Calculated properties

AFQMC gives Al2GaLi3O6 in Cm an atomisation energy per atom of 5.127 eV per atom.
AFQMC predicts that C2MgN4Zn in P2/m has an atomisation energy per atom of 5.060 eV per atom.
AFQMC gives calcium disulfide in Immm an atomisation energy per atom of 4.088 eV per atom.
AFQMC predicts that AuPSr2 in R3m has an atomisation energy per atom of 3.533 eV per atom.
AFQMC predicts that lithium aluminum oxide in R3m has an atomisation energy per atom of 5.407 eV per atom.